Simulation summary

zincblende Si0.5Ge0.5 (space group F-43m, No. 216), complex of a vacant Ge site and a B-for-Ge substitution, ordered-alloy cell, spin magnetization 0 μB with defect charge -1 and 1 μB with defect charge -2, defect charge -1 taken in a metastable atomic arrangement / r2SCAN (remark: the same atoms are lower as another defect; the spin is unsure; the pair isn't bound at some charges; this method missed its lab check) / (2−/−) CTL above the VBM: 0.44 eV / (2−/−) CTL below the CBM: 0.33 eV